At the r2SCAN with HSE06 band edges level, Sb on Zn's site in Zn4SeS3 [P-43m] (an ordered alloy) shows a zero phonon line (hole capture at charge 0) of 2.08 eV, a relaxation energy (hole capture at charge 0) of 0.53 eV, a mean phonon energy (hole capture at charge 0) of 20 meV, a lower bound on the Huang Rhys factor (hole capture at charge 0) of 26.3, a classical barrier to nonradiative capture (hole capture at charge 0) of 1.13 eV and an emission width at 300 K (hole capture at charge 0) of 0.40 eV.
According to r2SCAN with HSE06 band edges, substitutional carbon on the aluminum site in Ga3AlP4 [P-43m] (chemically ordered alloy) (remark: a charge may not be stable; this method missed its lab check on levels) has a zero phonon line (hole capture at charge 0) of 1.43 eV, a relaxation energy (hole capture at charge 0) of 0.75 eV, a mean phonon energy (hole capture at charge 0) of 22 meV, a lower bound on the Huang Rhys factor (hole capture at charge 0) of 34.5, a classical barrier to nonradiative capture (hole capture at charge 0) of 0.15 eV and an emission width at 300 K (hole capture at charge 0) of 0.48 eV.
At the r2SCAN with HSE06 band edges level, I on P's site in zinc-blende GaP [F-43m] (remark: a charge may not be stable) shows a zero phonon line (hole capture at charge +1) of 1.68 eV, a relaxation energy (hole capture at charge +1) of 0.39 eV, a mean phonon energy (hole capture at charge +1) of 21 meV, a lower bound on the Huang Rhys factor (hole capture at charge +1) of 18.7, a classical barrier to nonradiative capture (hole capture at charge +1) of 1.08 eV and an emission width at 300 K (hole capture at charge +1) of 0.34 eV.
According to HSE06, Au on Mo's site in 2H-MoS2 [P63/mmc] has a zero phonon line (hole capture at charge -1) of 0.70 eV, a relaxation energy (hole capture at charge -1) of 0.09 eV, a mean phonon energy (hole capture at charge -1) of 27 meV, a lower bound on the Huang Rhys factor (hole capture at charge -1) of 3.3, a classical barrier to nonradiative capture (hole capture at charge -1) of 1.06 eV and an emission peak if radiative (hole capture at charge -1) of 0.61 eV.
According to HSE06, substitutional calcium on the aluminum site in rhombohedral perovskite LaAlO3 (remark: a charge may not be stable; not checked against measurements) has a zero phonon line (electron capture at charge 0) of 4.90 eV, a relaxation energy (electron capture at charge 0) of 1.46 eV, a mean phonon energy (electron capture at charge 0) of 64 meV, a lower bound on the Huang Rhys factor (electron capture at charge 0) of 22.8, a classical barrier to nonradiative capture (electron capture at charge 0) of 2.04 eV and an emission peak if radiative (electron capture at charge 0) of 3.45 eV.
At the DD-RSH-CAM level, interstitial B in YAl3N4 [Cm] (an ordered alloy) (remark: a lower state may be missing; the guest may have taken a host atom's site; a charge may not be stable; this method missed its lab check on levels) shows a zero phonon line (hole capture at charge +2) of 3.00 eV, a relaxation energy (hole capture at charge +2) of 0.84 eV, a mean phonon energy (hole capture at charge +2) of 64 meV, a lower bound on the Huang Rhys factor (hole capture at charge +2) of 13.2, a classical barrier to nonradiative capture (hole capture at charge +2) of 1.38 eV and an emission peak if radiative (hole capture at charge +2) of 2.15 eV.
At the HSE06 level, substitutional copper on the aluminum site in InAl3P4 [P-43m] (chemically ordered alloy) (remark: this method missed its lab check on levels) shows a zero phonon line (electron capture at charge -1) of 1.13 eV, a relaxation energy (electron capture at charge -1) of 0.19 eV, a mean phonon energy (electron capture at charge -1) of 33 meV, a lower bound on the Huang Rhys factor (electron capture at charge -1) of 5.7, a classical barrier to nonradiative capture (electron capture at charge -1) of 1.16 eV and an emission peak if radiative (electron capture at charge -1) of 0.94 eV.
According to r2SCAN with HSE06 band edges, substitutional copper on the bismuth site in Aurivillius-phase SrBi2Ta2O9 [Cmc2_1] (remark: this method missed its lab check on levels) has a zero phonon line (electron capture at charge 0) of 2.16 eV, a relaxation energy (electron capture at charge 0) of 0.96 eV, a mean phonon energy (electron capture at charge 0) of 62 meV, a lower bound on the Huang Rhys factor (electron capture at charge 0) of 15.5, a classical barrier to nonradiative capture (electron capture at charge 0) of 0.37 eV and an emission width at 300 K (electron capture at charge 0) of 0.63 eV.
At the r2SCAN with HSE06 band edges level, Nb on Ga's site in CuAu-ordered GaAlAs2 [P-4m2] (an ordered alloy) shows a zero phonon line (electron capture at charge +1) of 1.28 eV, a relaxation energy (electron capture at charge +1) of 0.12 eV, a mean phonon energy (electron capture at charge +1) of 35 meV, a lower bound on the Huang Rhys factor (electron capture at charge +1) of 3.6, a classical barrier to nonradiative capture (electron capture at charge +1) of 2.70 eV and an emission width at 300 K (electron capture at charge +1) of 0.20 eV.
According to DD-RSH-CAM, an interstitial argon atom in ScAl7N8 [Cm] (chemically ordered alloy) (remark: the carriers may be the host's own; a lower state may be missing; a charge may not be stable; not converged with the cell's size; this method missed its lab check on levels) has a zero phonon line (electron capture at charge +1) of 3.64 eV, a relaxation energy (electron capture at charge +1) of 1.15 eV, a mean phonon energy (electron capture at charge +1) of 76 meV, a lower bound on the Huang Rhys factor (electron capture at charge +1) of 15.2, a classical barrier to nonradiative capture (electron capture at charge +1) of 1.36 eV and an emission peak if radiative (electron capture at charge +1) of 2.49 eV.
At the r2SCAN with HSE06 band edges level, Rh on Dy's site in Dy2O3 [Ia-3] (on the 8a site with 6 O neighbours at a mean 2.28 Å) shows a zero phonon line (electron capture at charge +1) of 3.48 eV, a relaxation energy (electron capture at charge +1) of 0.76 eV, a mean phonon energy (electron capture at charge +1) of 66 meV, a lower bound on the Huang Rhys factor (electron capture at charge +1) of 11.5, a classical barrier to nonradiative capture (electron capture at charge +1) of 2.45 eV and an emission width at 300 K (electron capture at charge +1) of 0.57 eV.
According to HSE06, substitutional chromium on the antimony site in BiSbTe3 [P2/m] (chemically ordered alloy) (remark: an unsure finite-size correction; this method missed its lab check on levels) has a zero phonon line (hole capture at charge -1) of 0.39 eV.
According to r2SCAN with HSE06 band edges, an interstitial palladium atom in B4C [Cm] (remark: a lower state may be missing) has a zero phonon line (electron capture at charge +1) of 2.95 eV, a relaxation energy (electron capture at charge +1) of 0.24 eV, a mean phonon energy (electron capture at charge +1) of 70 meV, a lower bound on the Huang Rhys factor (electron capture at charge +1) of 3.5, a classical barrier to nonradiative capture (electron capture at charge +1) of 7.53 eV and an emission width at 300 K (electron capture at charge +1) of 0.33 eV.
At the DD-RSH-CAM level, substitutional gold on the gallium site in luzonite Ga3AlAs4 (chemically ordered alloy) shows a zero phonon line (electron capture at charge -1) of 1.06 eV, a relaxation energy (electron capture at charge -1) of 0.18 eV, a mean phonon energy (electron capture at charge -1) of 24 meV, a lower bound on the Huang Rhys factor (electron capture at charge -1) of 7.5, a classical barrier to nonradiative capture (electron capture at charge -1) of 1.09 eV and an emission peak if radiative (electron capture at charge -1) of 0.88 eV.
According to DD-RSH-CAM, substitutional titanium on the magnesium site in Mg3CdTe4 [P-43m] (chemically ordered alloy) (remark: this method missed its lab check on levels) has a zero phonon line (electron capture at charge +1) of 2.25 eV, a relaxation energy (electron capture at charge +1) of 0.34 eV, a mean phonon energy (electron capture at charge +1) of 22 meV, a lower bound on the Huang Rhys factor (electron capture at charge +1) of 15.5, a classical barrier to nonradiative capture (electron capture at charge +1) of 2.68 eV and an emission peak if radiative (electron capture at charge +1) of 1.91 eV.
At the DD-RSH-CAM level, substitutional rhenium on the titanium site in Pb2ZrTiO6 [R3m] (remark: a charge may not be stable) shows a zero phonon line (electron capture at charge +1) of 2.26 eV, a relaxation energy (electron capture at charge +1) of 0.95 eV, a mean phonon energy (electron capture at charge +1) of 81 meV, a lower bound on the Huang Rhys factor (electron capture at charge +1) of 11.7, a classical barrier to nonradiative capture (electron capture at charge +1) of 0.45 eV and an emission peak if radiative (electron capture at charge +1) of 1.30 eV.
At the r2SCAN with HSE06 band edges level, Bi on Al's site in GaAl7N8 [Cm] (an ordered alloy, on the 4b site with 4 N neighbours at a mean 1.89 Å) shows a zero phonon line (electron capture at charge +1) of 2.64 eV, a relaxation energy (electron capture at charge +1) of 0.63 eV, a mean phonon energy (electron capture at charge +1) of 83 meV, a lower bound on the Huang Rhys factor (electron capture at charge +1) of 7.6, a classical barrier to nonradiative capture (electron capture at charge +1) of 1.62 eV and an emission width at 300 K (electron capture at charge +1) of 0.56 eV.
According to HSE06, substitutional gold on the magnesium site in MgAl2O4 spinel has a zero phonon line (electron capture at charge 0) of 3.95 eV, a relaxation energy (electron capture at charge 0) of 1.10 eV, a mean phonon energy (electron capture at charge 0) of 82 meV, a classical barrier to nonradiative capture (electron capture at charge 0) of 1.86 eV, an emission peak if radiative (electron capture at charge 0) of 2.85 eV and an emission width at 300 K (electron capture at charge 0) of 0.74 eV.
At the DD-RSH-CAM level, substitutional arsenic on the zinc site in MgZnSe2 [P-4m2] (chemically ordered alloy) shows a zero phonon line (hole capture at charge 0) of 2.30 eV, a relaxation energy (hole capture at charge 0) of 1.07 eV, a mean phonon energy (hole capture at charge 0) of 17 meV, a lower bound on the Huang Rhys factor (hole capture at charge 0) of 62.6, a classical barrier to nonradiative capture (hole capture at charge 0) of 0.36 eV and an emission peak if radiative (hole capture at charge 0) of 1.24 eV.
At the HSE06 level, Nb on B's site in cubic BAs [F-43m] shows a zero phonon line (electron capture at charge +1) of 1.13 eV.
At the DD-RSH-CAM level, substitutional erbium on the silicon site in hafnon (HfSiO4) (remark: this method missed its lab check on levels) shows a zero phonon line (electron capture at charge 0) of 6.25 eV, a relaxation energy (electron capture at charge 0) of 1.84 eV, a mean phonon energy (electron capture at charge 0) of 86 meV, a classical barrier to nonradiative capture (electron capture at charge 0) of 2.65 eV, an emission peak if radiative (electron capture at charge 0) of 4.41 eV and an emission width at 300 K (electron capture at charge 0) of 0.97 eV.
At the DD-RSH-CAM level, substitutional titanium on the gallium site in GaAlSb2 [P-4m2] (chemically ordered alloy) (remark: this method missed its lab check on levels) shows a zero phonon line (hole capture at charge -1) of 0.59 eV, a relaxation energy (hole capture at charge -1) of 0.09 eV, an emission peak if radiative (hole capture at charge -1) of 0.51 eV and an emission width at 300 K (hole capture at charge -1) of 0.16 eV.
At the r2SCAN with HSE06 band edges level, substitutional cobalt on the scandium site in cubic Sc2O3 [Ia-3] (lattice site of multiplicity 8 and Wyckoff letter a, bonded to 6 O, bond lengths averaging 2.12 Å) (remark: this method missed its lab check on levels) shows a zero phonon line (electron capture at charge +1) of 4.13 eV, a relaxation energy (electron capture at charge +1) of 0.66 eV, a mean phonon energy (electron capture at charge +1) of 73 meV, a lower bound on the Huang Rhys factor (electron capture at charge +1) of 9.1, a classical barrier to nonradiative capture (electron capture at charge +1) of 4.52 eV and an emission width at 300 K (electron capture at charge +1) of 0.55 eV.
At the r2SCAN+rVV10 with HSE06 band edges level, substitutional tungsten on the arsenic site in monoclinic As2Se3 (4e position, CN = 3 (Se), average neighbour distance 2.43 Å) (remark: a lower state may be missing) shows a zero phonon line (electron capture at charge +2) of 1.35 eV, a relaxation energy (electron capture at charge +2) of 0.38 eV, a mean phonon energy (electron capture at charge +2) of 12 meV, a lower bound on the Huang Rhys factor (electron capture at charge +2) of 30.6, a classical barrier to nonradiative capture (electron capture at charge +2) of 0.61 eV and an emission width at 300 K (electron capture at charge +2) of 0.33 eV.